## monoclinic O2Zr (space group P2_1/c, monoclinic), F at the O position next to Cl at the O position, charge -1, spin 1/2, on the O site with 3 Zr at a mean 2.09 Å and the O site with 3 Zr at a mean 2.09 Å, about C1 symmetry, nucleus: Zr with 6 O at 2.09 to 2.37 Å and 1 Cl at 2.49 Å, with the most spin
r²SCAN on HSE06 geometries results
remark: hardly checked against measurements for such a metal; this charge is never the stable one; the orbital term is left out, and may be large; the isotropic part lacks core polarization; in a test radical the isotropic part was over 25% off the all-electron value
axial ⁹¹Zr hyperfine coupling b (A∥ = a + 2b): -8.82 MHz